| Crystal | Case | Functional | Remark | E_seg relative to a substitutional site in bulk NiAl (negative if bound) [eV] |
|---|---|---|---|---|
| substitutional Mo on the Ni site at the Σ3 (112)[1-10] symmetric tilt grain boundary of CsCl-type NiAl | Ni substitutional site, 2.4 Å off the boundary plane, 1 solute/0.80 nm² | r²SCAN | not checked against measurements | -0.18 |